{"compound": "HfO2", "space_group": "Pca21", "system": "C on O's site next to Si on Hf's site, charge +1, spin 1/2, on the O site with 4 Hf at a mean 2.18 Å, about C1 symmetry, nucleus: O with 1 C at 1.43 Å and 3 Hf at 2.13 to 2.36 Å, 1.43 Å from the atom with the most spin", "method": "DD-PBE0 on HSE06 geometries", "remark": "the electron may be partly the host's own", "a_iso(¹⁷O) [MHz]": -7.99, "anisotropic ¹⁷O hyperfine coupling constant b (A∥ = a + 2b) [MHz]": -15.0, "¹⁷O quadrupole coupling constant [MHz]": -7.43, "Voronoi spin population of the atom [electrons]": 0.088}
{"compound": "monoclinic ZrO2", "system": "complex formed by a substitutional Hf impurity at the Zr site and a substitutional N impurity at the O site, charge +2, spin 1/2, on the O site with 3 Zr at a mean 2.09 Å, about C1 symmetry, nucleus: O with 1 N at 1.38 Å and 3 Zr at 2.29 to 2.31 Å, 1.38 Å from the atom with the most spin", "method": "DD-PBE0 on HSE06 geometries", "a_iso(¹⁷O) [MHz]": -12.3, "anisotropic ¹⁷O hyperfine coupling constant b (A∥ = a + 2b) [MHz]": -23.5, "¹⁷O quadrupole coupling constant [MHz]": -11.4, "Voronoi spin population of the atom [electrons]": 0.129}
{"compound": "beta-Ga2O3", "space_group": "C2/m, No. 12", "system": "complex formed by a substitutional F impurity at the O site and a substitutional Li impurity at the Ga site, charge +1, spin 1, on the Ga site with 4 O at a mean 1.84 Å and the O site with 3 Ga at a mean 1.91 Å, about Cs symmetry, nucleus: O with 2 Ga at 1.89 to 2.01 Å and 1 Li at 1.93 Å, with the most spin, mean of 2 alike", "method": "HSE06", "a_iso(¹⁷O) [MHz]": -30.4, "anisotropic ¹⁷O hyperfine coupling constant b (A∥ = a + 2b) [MHz]": -62.6, "¹⁷O quadrupole coupling constant [MHz]": -12.3, "asymmetry of the EFG tensor": 0.51, "Voronoi spin population of the atom [electrons]": 0.819, "atomic s spin population ρs (PAW sphere) [electrons]": 0.013}
{"compound": "α-Al2O3", "system": "complex formed by a substitutional N impurity at the O site and a substitutional Zr impurity at the Al site, charge +1, spin 1/2, about C1 symmetry, nucleus: O with 4 Al at 1.86 to 1.98 Å, 2.66 Å from the atom with the most spin", "method": "DD-PBE0 on HSE06 geometries", "a_iso(¹⁷O) [MHz]": -4.15, "anisotropic ¹⁷O hyperfine coupling constant b (A∥ = a + 2b) [MHz]": -3.45, "¹⁷O quadrupole coupling constant [MHz]": 2.51, "Voronoi spin population of the atom [electrons]": 0.017}
{"compound": "HfZrO4", "space_group": "Pc", "system": "Sc on Hf's site, polar orthorhombic phase, Hf and Zr in alternate (001) planes, charge +1, spin 1, about C1 symmetry, nucleus: O with 2 Zr at 2.03 to 2.26 Å and 1 Hf at 2.12 Å, 2.57 Å from the atom with the most spin", "method": "r2SCAN on HSE06 geometries", "remark": "a lower, rearranged state exists; in a test radical the isotropic part was over 25% off the all-electron value", "a_iso(¹⁷O) [MHz]": -9.61, "anisotropic ¹⁷O hyperfine coupling constant b (A∥ = a + 2b) [MHz]": -9.76}